{"formula": "SrO₂", "sg": "Immm, orthorhombic", "case": "(001) surface, 9.7 Å thick layer", "xc": "r²SCAN+rVV10", "electron affinity [eV]": 1.25}
{"formula": "Ba₂SrAg", "sg": "R3m, rhombohedral", "xc": "PBEsol", "volume [Å³/atom]": 48.6}
{"formula": "Cd₂OSe", "sg": "Cmc2₁, orthorhombic", "case": "(110) surface, 10.8 Å thick layer", "xc": "PET-OMat-S (machine-learned potential)", "remark": "doubtful: the cells may differ in a second way, such as a distortion that only some of them made, so their differences needn't come from the stated change", "surface energy [J/m2]": 0.32}
{"formula": "BaCdAsF", "sg": "P4/nmm, tetragonal", "case": "(100) surface, 10.9 Å thick layer", "xc": "HSE06", "electron affinity [eV]": 2.48}
{"formula": "Ta₃MoSi₂", "sg": "Fmm2, orthorhombic", "case": "(110) surface, 6.5 Å thick layer", "xc": "PBEsol", "work function [eV]": 4.20}
{"formula": "Fe₅Ag₃PtNi", "sg": "Pmm2, orthorhombic", "xc": "HSE06", "calculated band gap [eV]": 0.00}
{"formula": "Nb₃Te₄", "sg": "P6₃/m, hexagonal", "case": "Cl-on-Te substitution (Cl_Te) (6-fold site), substitution level 1/16", "xc": "PET-OMAD-S (machine-learned potential)", "substitution energy [eV]": 0.26}
{"formula": "V₃Al₂C", "sg": "P4₁32, cubic", "case": "Cd-on-Al substitution (Cd_Al), substitution level 1/8", "xc": "LDA", "density of states within about 0.4 eV of the Fermi level [states/eV per atom]": 0.548}
{"formula": "AgC2N2H4S", "sg": "P-1", "case": "neutral H vacancy (site 1 of 4), 60-atom cell", "xc": "LDA", "net spin moment of the cell [μB]": 1, "largest spin moment on one atom [μB]": 0.381}
{"formula": "AgCuO2", "sg": "P21/c", "case": "(001) surface, 7.2 Å film", "xc": "PBEsol+D3", "work function [eV]": 5.62}
{"formula": "RbK₄F₅", "sg": "C2/m, monoclinic", "case": "(110) surface, 10.8 Å thick layer", "xc": "r2SCAN", "surface energy [J/m2]": 0.53}
{"formula": "Ba₄Ta₂O₉", "sg": "P6₃/m, hexagonal", "case": "Re-on-Ta substitution (Re_Ta), substitution level 1/4", "xc": "r2SCAN", "lattice constant a [Å]": 6.073, "lattice constant c [Å]": 16.50, "mean distance from the doped site to its 3 nearest neighbours [Å]": 1.886, "change in volume per atom [%]": -0.863}